Computed values

Compound	Symmetry	Theory	Compression modulus [GPa]
BaAg2Al	R-3m	GGA-PBEsol	46
GePb3C3Sn	Amm2	HISS	93